{"compound": "Ag2InBS4", "space_group": "I-4, no. 82", "system": "(100) surface, 8.3 Å film", "method": "PBEsol", "electron affinity [eV]": 4.47}
{"compound": "vacancy-ordered double perovskite Cs2TeCl6", "space_group": "Fm-3m", "system": "(111) surface, 18.1 Å film", "method": "PBEsol", "electron affinity [eV]": 3.39}